With B2GP-PLYP-D3(BJ)//ωB97X-D3(BJ), we obtain for dissociative ionization of gaseous WF2 into WF + F⁺ + 2 e⁻ by electron impact (remark: not checked against measurements; a ground state's spin is unsure) a thermodynamic energy threshold E_thr at 0 K of 23.91 eV.

Calculations on the reaction N-H* + SiMe2(tBu)(NMe2) → N-SiMe2(tBu)* + HNMe2 (SiMe2(tBu)(NMe2) = (tert-butyl)(dimethylamino)dimethylsilane) on a-Si3N4 slab terminated by NH2 (4.3 nm⁻²) and NH (4.3 nm⁻²) (1.16 nm² cell, gas at 10 Pa) with transition-state theory on optB88-vdW//r2SCAN+rVV10 (remark: r2SCAN+rVV10 missed its lab check on sticking probabilities; its edge-sharing tetrahedra may be unusually reactive; one patch of a glass that a learned potential made; the slab has a lower form) yield a log10 of the net turnover frequency in s⁻¹ at 150 °C, neglecting competing reactions of -12.7, a log10 of the net turnover frequency in s⁻¹ at 250 °C, neglecting competing reactions of -10.9, a log10 of the net turnover frequency in s⁻¹ at 350 °C, neglecting competing reactions of -9.7 and a log10 of the net turnover frequency in s⁻¹ at 450 °C, neglecting competing reactions of -8.8.